Simulation summary

According to PBEsol, DyAuIn in P-62m has a shear modulus of 41 GPa and a Young's modulus of 109 GPa.
According to r²SCAN+rVV10, zinc-blende BePo has a shear modulus of 35 GPa and a Young's modulus of 86 GPa.
At the r2SCAN level, RhYSi in Pnma, no. 62 shows a shear modulus of 67 GPa and a Young's modulus of 171 GPa.
At the r2SCAN level, Ta2Cu3O8 in P-1, no. 2 shows a shear modulus of 57 GPa and a Young's modulus of 149 GPa.